Simulation summary

formula & symmetry & case & theory & remark & result \\
\hline
rhombohedral AlH$_{6}$Pr & R$\bar{3}$m & - & HSE06 & - & net magnetic moment μ 0.25 μ_B/atom \\
tetragonal Co$_{5}$Ta$_{4}$ & I4/mmm & (1 0 0) slab, 4.0 Å thin film & PBEsol & - & net magnetic moment μ 0.70 μ_B/atom \\
trigonal LiLuTe$_{2}$ & P$\bar{3}$m1 & - & PBEsol+D3(BJ) & - & calculated maximum gap around the Fermi energy 0.919 eV; calculated E$_{gap}$ (HOMO-LUMO) 0.919 eV \\
orthorhombic AgGaO$_{4}$Zn$_{2}$ & Fmm2 & - & HSE06 & - & a-axis length 6.853 Å; b-axis length 6.854 Å; cell length c 8.701 Å; density ρ 6.051 g/cm^3; mean nearest-neighbour distance 1.947 Å; average bond length from Ga to its 4 closest atoms 1.851 Å \\
monoclinic Cu$_{2}$GeHgSSe$_{3}$ & Cm & substitutional Ag on the Cu site, 1/8 substitution & r2SCAN & - & a-axis length 8.116 Å; b-axis length 8.153 Å; cell length c 6.807 Å; average bond length at the dopant site (4 nearest neighbors) 2.582 Å; change in average atomic volume 1.697 % \\
hexagonal Co$_{4}$FePt & P6/mmm & - & EAM (force field) & without LO-TO splitting & highest-frequency Γ mode without LO–TO splitting 313 cm⁻¹ \\
trigonal AlFe$_{8}$Nb$_{2}$Ta & P3m1 & substitutional Cu on the Fe site (site 2 of 4), 1/24 substitution & r2SCAN+rVV10 & - & substitution energy E$_{sub}$ 0.42 eV \\
trigonal MgSe$_{4}$Te$_{2}$Zn$_{5}$ & P31m & - & GLLB-SC & - & harmonic mean of the directional hole effective masses 0.319 m₀ \\
rutile MgF2 & P42/mnm & (001) surface, 13.8 Å film & HSE06 & - & VBM depth below vacuum 9.41 eV \\
brownmillerite Al$_{2}$Ca$_{2}$O$_{5}$ & - & substitutional Ag on the Al site (6-fold site), dopant: Ag, 25% & HISS & - & calculated E$_{gap}$ (HOMO-LUMO) 2.878 eV \\
tetragonal SbSc$_{5}$Sn$_{2}$ & I4/mcm & neutral Sc-site vacancy (11-fold site), 32-atom supercell, elemental reference states & PET-OMAD-S (machine-learned potential) & - & defect formation enthalpy ΔH$_{f}$ 1.81 eV \\
tetragonal PtSe$_{4}$Y$_{5}$ & I4/mmm & (1 0 0) slab, 8.0 Å thin film & SOGGA & - & calculated band gap 0.00 eV \\
HfZrS2Se2 & - & sheet & HSE06 & - & VBM depth below vacuum 6.55 eV \\
tetragonal AsGa$_{4}$N$_{2}$Sb & P$\bar{4}$m2 & neutral Ga-on-Sb antisite defect, 32-atom supercell, elemental reference states & HSE06 & doubtful: it includes the strain energy of another functional's geometry & defect formation enthalpy ΔH$_{f}$ -0.48 eV \\
TaNbZn6 & Pmm2 & - & r2SCAN+D3(BJ)-ATM+SOC & doubtful: it includes the strain energy of another functional's geometry & formation energy referenced to the P$\bar{6}$m2 phases of TaZn$_{3}$ and NbZn$_{3}$ 1.652 meV/atom \\
NiO$_{2}$ & - & freestanding sheet & PBEsol & - & conduction band minimum below the vacuum level 6.76 eV \\